Simulation summary

low-density a-InGaZnO4 (ρ = 4.75 g/cm³), O atom (bonded to 1 In, 1 Ga and 1 Zn at 1.85 to 2.12 Å), quenched structure 1, no defects by LAK on r2SCAN geometries (remark: such values missed their lab check; a learned potential made the glass) → nuclear quadrupole coupling constant C_Q of ¹⁷O 3.43 MHz